First-principles data

Crystal & Space group & System & Theory & Result \\
\hline
rhombohedral Sr₃Sc₂O₆ (strontium scandium oxide) & R-3c & - & r2SCAN & computed min. direct gap 4.11 eV \\
GaAs, doped with 10^16.4 cm⁻³ C, grown at 600 °C with anion share 0.2 and 10^−1 bar of hydrogen, annealed at 400 °C & - & - & HSE (33% exact exchange) defect energies with PBEsol corrections in mass action & log₁₀(p/cm⁻³) 16.39; log₁₀ of the concentration of compensating charges in cm⁻³ 13.07 \\
HfO2: monoclinic HfO2 with 1 Ti added, and 1 Hf and 1 O removed, structure aee370 & - & - & r2SCAN & energy referenced to the starting point -0.14 eV \\
tetragonal O₄SZn & I-4 & - & r2SCAN & self-trapped hole (STH) binding energy 0.93 eV; single-particle level of the hole polaron measured from the VBM 2.44 eV \\
hexagonal KZnSb (potassium zinc antimonide) & P6₃/mmc & (0001) face & PBE & IP 1.6 eV \\
Cs7Li2Si2O8 & P-1 & - & PBE & ΔEf -1.9 eV/atom \\
orthorhombic YRu₂B₂ (yttrium ruthenium boride) & Fddd & (111) face & PBE & electron work function 3.4 eV \\
KMgCl3 & Pnma & - & r2SCAN+rVV10 & computed Eg 5.9 eV \\
orthorhombic Cs₂SnO₂ (cesium tin oxide) & Pnma & - & r2SCAN+rVV10 & computed Eg 1.9 eV \\
tetragonal BaMgGe (barium magnesium germanide) & P4/nmm & - & PBE & ΔEf -0.6 eV/atom \\
orthorhombic SrLa₂C₆ (strontium lanthanum carbide) & Fmmm & - & r2SCAN+rVV10 & γ (most stable face and termination) 0.56 J/m^2; work function of the most stable termination of the lowest-energy surface 2.33 eV \\
orthorhombic La₄NiN (lanthanum nickel nitride) & Cmcm & - & r2SCAN & V/N 26 Å³/atom \\